First-principles data

Within r2SCAN+rVV10, Y₄BiAs₂Te (P2/m, monoclinic) is found to have a volume-specific absorption cross-section σ_abs/V of a small sphere in H₂O (400–700 nm) of 10 μm²/μm³ and a volume-specific absorption cross-section σ_abs/V of a small sphere in H₂O (700–1350 nm) of 6.3 μm²/μm³.